Computed values

Calculations on SnBa$_2$Te$_3$ (C2/c, no. 15) with HSE06 yield a volume of 41 Å³ per atom. Calculations on a (10-10)-oriented surface of Al$_3$IrMg$_2$ (P6$_3$/mmc, no. 194) (film 4.5 angstroms in thickness) with PBEsol yield a near-Fermi-level density of states (DOS, window half-width ≈ 0.2 eV) of 0.587 states/eV per atom. Calculations on Cd$_2$SPo (I-42d, no. 122) with HSE06 yield a volume of 31 Å³ per atom. With r²SCAN, we obtain for Rh$_5$W (Amm2, no. 38) a volume of 14 Å³ per atom. Calculations on Ni$_2$LaGeSb (P4/nmm, no. 129) with PET-OMat-S (machine-learned potential) yield an elastic stiffness constant C$_{44}$ of 21.52 GPa, a Poisson's ratio (Hill) of 0.354, a longitudinal wave velocity of the polycrystalline aggregate of 4.298 km s⁻¹, an isotropic aggregate V$_S$ of 2.044 km s⁻¹ and a Debye temperature derived from elastic moduli of 257.6 K. Calculations on Al$_3$P$_2$Sb (Imm2, no. 44) with r²SCAN yield a cell length a of 4.031 Å, a length of lattice vector b of 12.10 Å and a cell parameter along the c axis of 5.700 Å. Calculations on the (10-10) surface of Mn2Ge (P63/mmc) (3.6 Å film) with HISS yield a magnetic moment per atom of 2.7 μ_B/atom. With optPBE-vdW, we obtain for hcp ruthenium metal a near-Fermi-level density of states (DOS, window half-width ≈ 0.4 eV) of 0.817 states/eV per atom.